- α-cristobalite SiO2(101) with 4.9 single silanols per nm², reaction O-InMe(dmp)* + O3 → O-In(dmp)(OOOMe)* (oxidant's insertion; following O-H* + InMe2(dmp) → O-InMe(dmp)* + CH4; the grafted In is bonded to one O of the surface; dmp = 3-dimethylaminopropyl), 1.63 nm² cell: r2SCAN+rVV10 (remark: an electron probably moves on adsorption; the surface has already gained unpaired spins) ZPE contribution to the adsorption energy of the precursor state before reaction 0.02 eV
- LiF(100), ligand transfer F* + CH3OH → OCH3* + HF, which hands OCH3 to a top Li atom (originally bonded to 5 F), 1.18 nm² surface cell: r2SCAN+rVV10 zero-point energy contribution to the adsorption energy prior to reaction 0.02 eV, zero-point energy correction to the reaction energy, from separated reactants to separated products -0.10 eV